First-principles data

compound, system, method, remark, ¹⁷O quadrupole coupling constant (C_Q) [MHz], EFG asymmetry parameter η
amorphous InGaZnO4 of low density (5.53 g/cm³), "O atom (bonded to 1 In, 1 Ga and 1 Zn; to 1 In, 2 Ga and 1 Zn without the defect; 3.53 Å from the defect) at an O vacancy holding one H (charge -1; as H on metal; the missing O was bonded to 1 Ga and 2 Zn; nearest metals Ga at 1.6 Å, Zn at 2.4 Å, Zn at 2.8 Å, Zn at 3.3 Å and Ga at 3.3 Å)", r²SCAN, "such values missed their lab check; a learned potential made the glass; metals trap two of the electrons, and in HSE06 such forms are almost never as stable as charge +1", 4.84, 0.30